Computed values

HISS gives a near-interface O vacancy with added NH, for a-HfO2 on a-InGaZn4O7 (0.6 Å deep in a-InGaZn4O7, measured from interface 1) (remark: one site in one model; a metastable level in HSE06; the passivant doesn't stay bonded at the defect; includes a wider rearrangement of the stack; an unsure charge correction; its depth differs with its charge; the same calculation in HSE06 missed its lab check) a transition level above valence band of amorphous InGaZn4O7 (+6/+5) of 2.33 eV.
PBEsol on r2SCAN+rVV10 geometries predicts that a free-standing (100) film of 6 cation layers cut from polar orthorhombic (Pca21) ZrO2 (polar axis c, 1×2 cell, bare, doped with 1 Mg for Zr and 1 O vacancy per 51 Å² cell, dopants in the outermost cation layer) (remark: not checked against measurements; the doped film is only metastable) has a solution energy (taking up rock-salt MgO and giving off monoclinic ZrO2) of 0.149 eV per Mg and a change on doping in the vacuum-level step (face near the dopants minus far face) of -0.02 eV.
ωB97M-V/C-PCM//B3LYP-D4 with no outer waters and a literature proton hydration energy predicts that the solution-phase equilibrium [LaF2(H2O)6]⁺ ⇄ [LaF2(OH)(H2O)5] + H⁺ (solvent: water) (remark: the same calculation in ωB97M-V/SMD missed its lab check) has a pKa at 25 °C of 15.2.
RPBE on r2SCAN geometries predicts that Ga_i migration in dititanium nitride (Ti2N) [P42/mnm] (remark: not checked against measurements) has a migration barrier (along [001]) of 0.09 eV, a migration barrier (in all three dimensions) of 2.16 eV and a solution energy at the highest saddle (against bulk Ga) of 3.96 eV.
B3LYP-D4/C-PCM gives the third transition state in the aqueous cleavage of the Si-N bond of SiF2-NH in the ring SiF2NH(SiH2NH)3 (a cluster model of silicon nitride) by HF (3 further explicit waters, etchant at 1 mol/L, associative path; at this point: Si-O forms) a Si-N distance (bond to the leaving group) of 1.915 Å, a magnitude of the imaginary frequency of 76 cm-1, a Si-O distance (forming bond) of 2.493 Å and an angle between the forming bond and the bond to the leaving group of 75 degrees.
r2SCAN+rVV10 gives a substrate-free ZrO2 film with a thickness of 6 cation layers, cut parallel to the (111) plane of the polar Pca21 crystal (polar axis c, with 1 × (OH⁻ added on the positive face and H⁺ added on the negative face), doped with 2 N for O and 1 O vacancy per 46 Å² cell, dopants in the outermost cation layer at the polarization's positive face) (remark: not checked against measurements; includes a lasting rearrangement of the host) a shortest distance from N to O vacancy of 3.18 Å, a shortest distance from N to N of 2.86 Å, a shortest distance from O vacancy to N of 2.92 Å and a mean change in the bond vectors far from the dopants of 0.00 Å.
DFT (PBEsol) predicts that the band of the Si-O stretch of OH bonded to Si (mixed with the motion of the slab's own bonds; one mode per cell) at the reacting site after the step O-MoCl3(OH)* + H2O → O-MoCl2(OH)2* + HCl (earlier: MoCl5 binds at O-H and loses Cl as HCl, then H2O replaces the grafted group's Cl with OH, releasing HCl) on α-cristobalite SiO2(101) surface with 4.9 single silanol groups per nm² (simulation cell of 1.6 nm²) (remark: not checked against measurements; the product may have lower forms) has an infrared intensity (per cell, field normal to the surface) of 28 km/mol.
HSE06 hybrid DFT gives the Hf_Al–F_O complex in theta-aluminum oxide [C2/m] (charge -1, spin 1/2, on the O site with 3 Al at a mean 1.83 Å and the Al site with 6 O at a mean 1.93 Å, about C1 symmetry, nucleus: O with 3 Al at 1.79 to 2.03 Å and 1 Hf at 2.19 Å, 2.19 Å from the atom with the most spin) a principal ¹⁷O hyperfine value (smallest in size) of -9.36 MHz, a principal ¹⁷O hyperfine value (middle in size) of -9.95 MHz, a principal ¹⁷O hyperfine value (largest in size) of -30.0 MHz and a core-polarization part of the isotropic ¹⁷O hyperfine coupling of 4.36 MHz.
r2SCAN meta-GGA predicts that H_i in cubic boron arsenide (charge +1, Cs symmetry, atom: the defect's H, with 1 B and 1 As as neighbours) has an on-site force constant (stiffest axis, with all other atoms held) of 19.5 eV/Å², an on-site force constant (middle axis, with all other atoms held) of 2.10 eV/Å² and a harmonic zero-point energy with H less that with D of 57 meV.
HSE06//r2SCAN+rVV10 predicts that β-phase Si3N4(0001) with 6.0 nm⁻² OH and 6.0 nm⁻² NH, with 0.7 nm⁻² OH exchanged for Br (cell area 1.50 nm²) (remark: the starting surface has a lower form) has a shift of the vacuum level from the unmodified surface (against the potential deep in the slab) of -0.05 eV.
LAK on r2SCAN geometries gives an In atom (bonded to 5 O at 2.09 to 2.18 Å) in amorphous In-Zn oxide (In:Zn = 1:5) (defect-free, quenched sample 5) (remark: such values missed their lab check, which had only other elements; a learned potential made the glass) a quadrupole coupling C_Q of ¹¹⁵In of 199 MHz.
CCSD(T)//ωB97X-D3(BJ) predicts that the gas-phase protolysis WO2Cl2 + CH3SH → WO2(CH3S)Cl + HCl (remark: the same calculation in ωB97M-V missed its lab check on activation energies; its basis overbinds saddles with such heavy atoms, so the barrier is probably too low) has an activation enthalpy at 298 K (from separated reactants, singlet path) of 50.3 kJ/mol.
HSE06 ΔSCF on r2SCAN+rVV10 geometries gives a Si atom (in Cl3Si; bonded to 3 Cl, and to Ga of the surface) of the adsorbed product of the step Si2Cl6 → SiCl3* + SiCl3* (SiCl3 = trichlorosilyl) on clean GaAs(110) surface (adsorption density 0.74 nm⁻²) (remark: not checked against measurements; the product may have lower forms) a core-level Si 2p3/2 binding-energy shift (relative to Si bonded to 3 Cl and Si in gaseous Si2Cl6) of -2.30 eV.
optB86b-vdW on r2SCAN geometries predicts that Cd diffusing by the vacancy mechanism in purple plague (AuAl2) [Fm-3m] (substituting for Al, as a complex with a vacant Al site) (remark: the same calculation in r2SCAN missed its lab check) has an activation energy of diffusion at a fixed vacancy concentration of 0.85 eV.
rev-vdW-DF2 predicts that Ir(CH2CHCH2)(CO)* dissociation into Ir(CO)* and CH2CHCH2* on Ir(100) (remark: this method missed its lab check) has an activation barrier from the adsorbed reactant of 0.35 eV.
PBEsol on r2SCAN geometries predicts that Ga on Al's site in PtAl2 [Fm-3m] (rich limits set by the pure elements or spontaneous vacancies, ignoring other compounds) (remark: not checked against measurements) has a solution energy (Pt-rich, Ga from bulk Ga) of -0.90 eV and a solution energy (Al-rich, Ga from bulk Ga) of 0.40 eV.
one-shot HSE06 on r2SCAN+rVV10 orbitals and geometries predicts that an unsupported (110) nanosheet of 10 cation layers taken from cubic rock-salt ZnO (Fm-3m) (cell: 2×2, cell area: 51 Å², HF uptake: 3 per face per cell) (remark: not checked against measurements; sensitive to the arrangement of H; the k-mesh can miss a band edge) has an electron affinity (from the bulk band edge, mean of both faces) of 4.24 eV.
transition-state theory on RPBE with r2SCAN+rVV10's prefactor predicts that a single Fe adatom at a close-packed step of Au(100) (remark: the same calculation in r2SCAN+rVV10 missed its lab check on barriers; the prefactor is assumed, and may be tenfold off; only a scale, as the barrier is under 3 kT) has a rate per path of descending the step by exchange (250 °C) of 2.8e+11 s⁻¹ and a rate per path of descending the step by exchange (400 °C) of 5.3e+11 s⁻¹.
r2SCAN+rVV10//rev-vdW-DF2 predicts that Mo(cyclo[CCHCHCHCHCH])(CO)3 adsorbed on Mo(110) precovered with 11.4 O per nm² (1.75 nm² cell) (remark: the same calculation in rev-vdW-DF2 missed its lab check on clean surfaces; an adsorbate's ring lies on the surface, and has nearly left its metal; the layer has a lower arrangement that the search missed) has a change in adsorption energy from the clean surface (positive if weaker) of 4.24 eV.
r2SCAN ΔSCF on HSE06 geometries gives an Al atom (bonded to 5 O at 1.76 to 2.22 Å; 2.4 Å from the defect's centre; 4.2 Å into the amorphous Al2O3 from the interface) at an O vacancy (charge +2; 3.0 Å into the amorphous Al2O3 from the interface) in a stack of a-ZrO2/a-Al2O3 stack (remark: atoms' shifts narrowly missed their lab check; one small model of the interface; includes a wider rearrangement of the stack; the frozen core made Al's shifts 12% off in test molecules) a core-level Al 2p binding-energy shift (relative to the same atom without the defect) of 0.89 eV.
RPBE predicts that a single Ru adatom at an A step (with a square microfacet), with Co in every third site of its edge, of Ru(0001) (remark: the same calculation in r2SCAN+rVV10 missed its lab check on barriers; functionals disagree on its spin; the added element's arrangement is assumed) has a hopping barrier on the upper terrace of 0.665 eV, a hopping barrier along the step's foot of 1.253 eV, a barrier for descending the step by a hop, from its upper edge of 0.873 eV, a Ehrlich-Schwoebel barrier by a hop (descent saddle less terrace saddle) of 0.402 eV, a barrier for descending the step by exchange, from its upper edge of 0.584 eV and a Ehrlich-Schwoebel barrier by exchange (descent saddle less terrace saddle) of 0.113 eV.
r2SCAN meta-GGA predicts that the P_Si–Al_Si complex in 4H-silicon carbide (4H polytype, charge 0, on the Si site with 4 C at 1.88 to 1.89 Å, atom: C with 1 P at 1.77 Å, 2 Si at 1.88 to 1.89 Å and 1 Al at 2.01 Å, 1.8 Å from the defect) has a Bader charge of C (ground state) of -2.55 e and a change in the Bader charge of C (from the perfect crystal) of 0.18 e.
r2SCAN meta-GGA predicts that a Ga atom (bonded to 4 O; 3.03 Å from the defect) at interstitial H (charge -1; as a hydroxyl; nearest metals Ga at 2.4 Å, Ga at 2.6 Å, Zn at 2.7 Å, Ga at 3.0 Å and Ga at 3.2 Å) in a-Ga-Zn-O (cation ratio Ga:Zn = 5:1) (remark: not checked against measurements; a learned potential made the glass; metals trap two of the electrons; includes a lasting rearrangement of the glass; without the cell's charged background, about 0.2 eV higher per unit of positive charge; with the core hole its sign may differ) has an initial-state Ga 1s binding-energy shift (relative to its element's mean in the defect-free film) of -0.19 eV and an initial-state Ga 1s binding-energy shift (relative to the same atom without the defect) of -0.19 eV.
LAK on r2SCAN geometries gives an O atom (bonded to 2 Ga and 1 Zn; 3.00 Å from the defect) (the higher in coupling of 2 such) at an O vacancy holding one H (charge +1; as H on metal; the missing O was bonded to 1 In, 2 Ga and 1 Zn; nearest metals Ga at 1.8 Å, In at 2.3 Å, Ga at 2.8 Å, Zn at 2.9 Å and Zn at 3.2 Å) in amorphous indium gallium zinc oxide with an atomic ratio of In:Ga:Zn = 1:4:1 (remark: such values missed their lab check; a learned potential made the glass) a quadrupole coupling C_Q of ¹⁷O of 5.51 MHz.
RPBE//rev-vdW-DF2 predicts that the reaction cyclo[C(CH3)CH2CH2CH2CH]* → cyclo[C(CH3)CH2CH2CHCH]* + H* on Si-terminated ZrSi2(021) (axes c < a < b) (remark: the reactant is unbound in this method, so this means little) has an activation barrier from the adsorbed reactant of 1.11 eV.
LC-ωPBE gives an In dangling bond (back-bonded to two As and one O) near the HfO2/In-terminated InAs(001) interface (0.3 Å into the InAs from interface 1, the upper cation-terminated (001) face of InAs against HfO2, total charge 0, reaction: among the atoms of In• + HF, a step that breaks As-In and F-H and forms As-H) (remark: one path at one site in one model; not checked against measurements) an energy of the final state relative to the neutral dangling bond alone and HF in the gas of -0.69 eV.
r2SCAN meta-GGA predicts that AlN (P63mc) with O on 1.39% of the N sites (6.7×10²⁰ cm⁻³) (periodic array of neutral dopants, at the undoped r2SCAN lattice, no spin-orbit coupling) (remark: the same calculation in HSE06 missed its lab check) has a rise of the absorption edge (undoped host with as many electrons in rigid bands) of 0.816 eV, an optical effective mass (undoped host with as many electrons in rigid bands) of 0.452 m_e and a unscreened plasma energy (undoped host with as many electrons in rigid bands) of 1.43 eV.
HSE06+D3(BJ)//r2SCAN+rVV10 gives one adsorbed Y atom on the bare (100) surface of MgO (remark: the same calculation in r2SCAN+rVV10 missed its lab check on metal adatoms) an adsorption energy from the free atom (negative if bound) of -1.952 eV.
PBEsol on r2SCAN+rVV10 geometries gives CaTiO3 in the perovskite structure with 6 Ba and 6 Hf substituting for Ca and Ti, respectively, per 8 f.u. (single stress-free SQS cell, P1, axes apc ≤ bpc ≤ cpc) (remark: not checked against measurements) a mean Born effective charge of Hf along a of 6.00 e, a mean Born effective charge of Hf along b of 6.02 e, a mean Born effective charge of Hf along c of 5.79 e, a mean Born effective charge of Ti along a of 5.88 e, a mean Born effective charge of Ti along b of 5.83 e and a mean Born effective charge of Ti along c of 5.20 e.
optB88-vdW//rev-vdW-DF2 gives the reaction 11 HfCpCl3(g) + 1/2 Si2Cl6(g) → Hf2Si(s) + 9 HfCl4(g) + 55/2 C2H2(g) (remark: this method missed its lab check, putting depositions too far uphill) an electronic reaction energy of 67.60 eV, a reaction free energy with each gas at 1 bar (200 °C) of 45.02 eV, a reaction free energy with each gas at 1 bar (300 °C) of 40.89 eV and a reaction free energy with each gas at 1 bar (400 °C) of 36.74 eV.
HSE06 hybrid DFT predicts that the Va_O–La_Hf complex in ferroelectric orthorhombic hafnia (lowest formation energy configuration for each q) (remark: not checked against measurements) has a relaxation volume (charge -1, Fermi level at the valence band top) of 9.9 Å³, a relaxation volume (charge -1, Fermi level at the conduction band bottom) of 8.5 Å³, a slope of the formation energy with tensile biaxial strain in the (001) plane (charge -1, Fermi level at the valence band top) of -184 meV/% and a slope of the formation energy with tensile strain under uniaxial stress along [100] (charge -1, Fermi level at the valence band top) of -32 meV/%.
PBEsol (partly with r2SCAN force constants) + T-matrix and Boltzmann transport predicts that Ni_Ga in gallium nitride (GaN) (defect conc. 1E20/cm3, q = -1, 2 unpaired e⁻, excl. free-carrier scattering) (remark: the same calculation in r2SCAN missed its lab check on dopants that give free carriers; the defect's scattering is probably a little low; leaves out scattering by the defect's spin or reorientation; from a small supercell, whose images affect the defect strongly; sensitive to a small gap between the defect's levels) has a mean phonon-defect scattering rate from the force-constant change alone (1 THz) of 0.32 ns⁻¹, a mean phonon-defect scattering rate from the force-constant change alone (1.5 THz) of 1.9 ns⁻¹, a mean phonon-defect scattering rate from the force-constant change alone (2 THz) of 8.2 ns⁻¹, a mean phonon-defect scattering rate from the force-constant change alone (3 THz) of 82 ns⁻¹, a mean phonon-defect scattering rate from the force-constant change alone (4 THz) of 72 ns⁻¹ and a mean phonon-defect scattering rate from the force-constant change alone (6 THz) of 44 ns⁻¹.